First-principles data

Compound & Symmetry & System & Theory & Remark & Cleaving energy [J/m^2] \\
\hline
NiPS3 & C2/m & sheet, 2 layers & PBE+D3(BJ) & not the ground state & 0.4 \\
β-PbO & - & sheet, 1-layer & PBE+D3(BJ) & - & 0.4 \\
ordered W0.5Mo0.5O3 & Pmn2_1, No. 31 & sheet, 1-layer & r2SCAN+rVV10 & - & 0.4 \\
ScVTe10 & Amm2, No. 38 & sheet, layer count 2 & PBE+D3(BJ) & - & 0.4 \\
BiSb3Te6 & Pm, No. 6 & sheet, 1-layer & MACE-MPA-0+D3(BJ) (machine-learned potential) & - & 0.5 \\
InGaSeTe & R3m & sheet, 3 layers & PET-MAD-S 1.6+D3(BJ) (machine-learned potential) & - & 0.3 \\
FeSe & P4/nmm & sheet, 4 layers & rev-vdW-DF2 & doubtful & 0.4 \\
C & R-3m, No. 166 & sheet, layer count 2 & r2SCAN+rVV10 & - & 0.4 \\
2H-SnS2 & P-3m1 & sheet, 2 layers & SevenNet-0+D3(BJ) (machine-learned potential) & - & 0.3 \\
ordered In0.5Ga0.5Se & P3m1, No. 156 & sheet, layer count 2 & PET-OMat-S+D3(BJ) (machine-learned potential) & - & 0.3 \\
ordered In0.5Ga0.5Te & P6_3mc, No. 186 & sheet, 1-layer & SevenNet-0+D3(BJ) (machine-learned potential) & - & 0.3 \\
ordered GaTe0.5Se0.5 & R3m, No. 160 & sheet, 1-layer & PET-MAD-S 1.6+D3(BJ) (machine-learned potential) & - & 0.3 \\